Simulation summary

DFT-LDA predicts that trigonal HfGe2SiO8 (space group P3m1) (remark: doubtful: it includes the strain energy of another functional's geometry) has a formation enthalpy of -2.45 eV per atom.
PBE+D4 gives trigonal Zn2Cd3MgO6 (space group P3m1) (P3m1-ordered, unlike-pair fraction 0%) (remark: doubtful: it includes the strain energy of another functional's geometry) a formation enthalpy of -1.43 eV per atom.
GGA-PBE predicts that orthorhombic SnSrO3 (space group Imma) has a formation enthalpy of -2.22 eV per atom.
WC predicts that orthorhombic PbLaLiP2 (space group Pmmm) (remark: doubtful: it includes the strain energy of another functional's geometry) has a formation enthalpy of -0.75 eV per atom.